Q: What does r²SCAN+rVV10 give for a Ti atom (in C6H18N3Ti; bonded to 3 N, and to 3 Pt of the surface) of the adsorbed product of the step Ti(NMe2)4 → Ti(NMe2)3* + NMe2* on bare (111)-oriented platinum surface (coverage 0.94 per nm²) (remark: the program warned about the relaxation's electronic state; the product may have lower forms)?
A: The shortest bond length Ti-N is 1.91 Å, the longest bond length Ti-N is 2.04 Å, the shortest bond length Ti-Pt (to the surface) is 2.42 Å, the longest bond length Ti-Pt (to the surface) is 2.70 Å and the height above the adsorbate-free surface's top heavy atom is 2.2 Å.

Q: What does r²SCAN ΔSCF on r²SCAN+rVV10 geometries give for an N atom (bonded to 2 C and Si, and to Ga of the surface) of intact adsorbed SiH(NMe2)3 on pristine GaAs(110) (coverage 0.74 per nm²) (remark: its lab check passed, but had no case like this)?
A: The core-level N 1s binding energy (from the vacuum level of the adsorbate-free surface, calibrated to one measured line) is 404.35 eV.

Q: What does RPBE on r²SCAN geometries give for Hf diffusion by exchange with a vacancy in cobalt disilicide (Fm-3m) (starting from Hf on Co's site and a vacancy of Co, whose lowest pair has Hf moved to Si's site) (remark: not checked against measurements; a structure wasn't relaxed in its final electronic state; an upper bound; activation energies built on it missed their lab check)?
A: The migration barrier (in all three dimensions) is 2.75 eV and the top of the highest hop in which the guest moves (above the lowest guest-vacancy pair) is 1.91 eV.

Task: estimate the transition-state theory on PBEsol with r²SCAN+rVV10's prefactor result for a single Ta adatom on Mg(0001) (remark: the same calculation in r2SCAN+rVV10 missed its lab check on barriers; only a scale, as the barrier is under 3 kT).
Answer: rate per path of hopping in the easiest direction (25 °C) 1.4e+11 s⁻¹, rate per path of hopping in the easiest direction (100 °C) 2.2e+11 s⁻¹, rate per path of hopping in the easiest direction (250 °C) 3.7e+11 s⁻¹ and rate per path of hopping in the easiest direction (400 °C) 4.9e+11 s⁻¹

Q: What does HSE06 give for the H_i–Zn_Ga complex in beta-gallia (C2/m) (charge +1, spin 1/2, on the Ga site with 4 O at a mean 1.84 Å, about C1 symmetry, nucleus: Zn with 4 O at 1.84 to 2.04 Å, part of the defect, 2.01 Å from the atom with the most spin)?
A: The quadrupole coupling eQVzz/h of ⁶⁷Zn is -37.2 MHz, the field-gradient asymmetry η is 0.31, the net spin on the atom (in its Voronoi cell) is 0.004 electrons, the net s spin on the atom (in its PAW sphere) is -0.003 electrons, the net p spin on the atom (in its PAW sphere) is -0.005 electrons and the net d spin on the atom (in its PAW sphere) is 0.012 electrons.

Q: What does r²SCAN+rVV10//rev-vdW-DF2 give for the reaction Ni(acac)2(g) + 8 H2O2(g) → Ni(s) + 10 CO2(g) + 15 H2(g) (acac: acetylacetonate) (remark: this method missed its lab check, putting depositions too far uphill)?
A: The electronic reaction energy is -18.21 eV, the reaction free energy with each gas at 1 bar (200 °C) is -30.29 eV, the reaction free energy with each gas at 1 bar (300 °C) is -32.19 eV and the reaction free energy with each gas at 1 bar (400 °C) is -34.11 eV.

Q: What does ωB97M-V/C-PCM//B3LYP-D4 give for Sn–O bond cleavage in Sn(OH)3-OSn(OH)3 (a cluster model of SnO2) by HF in aqueous solution (4 further explicit waters, etchant at 1 mol/L, a path on which the metal first binds the new group) (remark: this method missed its lab check; includes the metal's uptake of water; the metal may hold too few waters; forms with a further bridge, which can be much lower, were left out)?
A: The Gibbs energy of the product complex relative to the separated reactants (25 °C) is -120.7 kJ/mol.

Task: estimate the B3LYP-D4/C-PCM with 12 explicit outer waters result for the As(PO4)(OH)2²⁻ ion in water solution (trigonal pyramidal, singlet, ligand bound by 1 phosphoryl O; ligand, in any protonation state: phosphate).
Answer: mean bond length from As to the ligand's phosphoryl O 1.830 Å, mean bond length from As to hydroxide 1.824 Å, number of hydrogen bonds donated to the outer waters 0.00 and number of hydrogen bonds accepted from the outer waters 10

Task: estimate the B3LYP-D4/C-PCM result for the aqueous cleavage of the Si-Si bond of SiH2(NH2)-SiH3 (a cluster model of silicon-rich nitride) by HF2⁻ (3 further explicit waters, etchant at 1 mol/L, associative path) (remark: this method missed its lab check).
Answer: Gibbs energy rise at 25 °C (between the two points that set ωB97M-V's barrier) 40.7 kJ/mol

Task: estimate the PBE0-D3(BJ)/SMD//B3LYP-D4 result for the splitting of the Si–O linkage of Si(NH2)3-OSiH3 (a molecular model of silicon oxynitride) by the H2F3⁻ anion in aqueous media (3 further explicit waters, etchant at 1 mol/L, associative path) (remark: this method missed its lab check; the change with temperature is unreliable; probably overstates the barrier, as another protonated group would leave first).
Answer: log10 of the Eyring rate per bond in s⁻¹ (80 °C, 1 mol/L of etchant) 0.5

Task: estimate the transition-state theory on r²SCAN+rVV10 result for a single Sb adatom at a B step (with a triangular microfacet) of Ag(111) (remark: this method missed its lab check on barriers; the prefactor is assumed, and may be tenfold off; only a scale, as the barrier is under 3 kT).
Answer: rate per path of descending the step by exchange (100 °C) 1.4e+11 s⁻¹, rate per path of descending the step by exchange (250 °C) 3e+11 s⁻¹ and rate per path of descending the step by exchange (400 °C) 4.4e+11 s⁻¹

Q: What does PBEsol give for the band of the O-H stretch of OH bonded to Si (one mode per cell) at the reacting site after the step Zr-O-H* + HfCl4 → Zr-O-HfCl3* + HCl (earlier: ZrCl4 binds at O-H and loses Cl as HCl, then H2O replaces the grafted group's Cl with OH, releasing HCl (three times)) on α-cristobalite SiO2(101) surface with 4.9 single silanol groups per nm² (1.6 nm² cell) (remark: not checked against measurements; the product may have lower forms)?
A: The infrared intensity (per cell, field normal to the surface) is 0.9 km/mol.

Q: What does HISS give for the Si_N–Mg_Si complex in beta-trisilicon tetranitride (on the N site with 3 Si neighbours at a mean 1.74 Å, net spin 0 μB at charge -1 and 1 μB at charge -2, in a metastable form at charge -1) (remark: from an extrapolated curve; such barriers missed their lab check, and real ones can be far lower)?
A: The classical capture barrier from the configuration-coordinate curves (electron capture at charge -1) is 0.07 eV.

Q: What does r²SCAN-D4//ωB97X-D3(BJ) give for the reactant complex of the gas-phase abstraction Si(CH3)3(N(CH3)2) + Cl → Si(CH2)(CH3)2(N(CH3)2) + HCl (doublet) (remark: not checked against measurements)?
A: The enthalpy at 298 K relative to the separated reactants is -124.2 kJ/mol.

Q: What does harmonic transition-state theory on RPBE//rev-vdW-DF2 give for SiFI3* → SiFI2* + I* on Si-terminated HfSi(210) (b < c < a) (remark: it probably has a faster way to split; no saddle, as the path falls straight to the products)?
A: The log10 of the backward rate constant in s⁻¹ (300 °C, per site at unit coverages) is 3.3 and the log10 of the reaction probability per collision from the gas (300 °C) is 0.0.

Q: What does r²SCAN with a full core hole give for an O atom (neighbours Ga at 1.80 Å (which has 4 O), Zn at 1.92 Å (4 O), Ga at 1.93 Å (5 O)) in amorphous gallium zinc oxide with an atomic Ga:Zn ratio of 5:1 (defect-free, quenched sample 6, 1 eV broadening, energy scale calibrated to ZnO's measured peak) (remark: not checked against measurements; a learned potential made the glass)?
A: The peak cross-section of the O K-edge absorption (1st of 3 peaks) is 0.99 Mb, the peak cross-section of the O K-edge absorption (2nd of 3 peaks) is 1.00 Mb and the peak cross-section of the O K-edge absorption (3rd of 3 peaks) is 0.54 Mb.